[r2SCAN+U] double perovskite La2FeCrO6 in P21/c: bulk modulus B0 = 180 GPa